Calculated properties

## SiIOC(CH3)(CHC(CH3)(O)) adsorbed on Si-terminated PtSi(011) (axes b < a < c)
RPBE//rev-vdW-DF2 results
remark: the same calculation in rev-vdW-DF2 missed its lab check
formation energy referenced to gas-phase CH₄, H₂O, SiH₄, HI and H₂: 4.13 eV